Calculated properties

| compound | case | functional | remark | Bader charge of interlayer C, averaged over atoms [e] | shortest C–Si interatomic distance [angstrom] | shortest C–Mo interatomic distance [angstrom] |
|---|---|---|---|---|---|---|
| layer of carbon (11.3 atoms/nm²) sandwiched between two (110) surfaces of C11b-type MoSi2 | stack order bottom → top, close-packed rows ∥ | r²SCAN | an idealized interface; a lower structure may exist | -1.17 | 1.84 | 2.18 |